First-principles data

## Ho4RhCd (space group F-43m)
r2SCAN results
enthalpy of formation: -0.55 eV atom⁻¹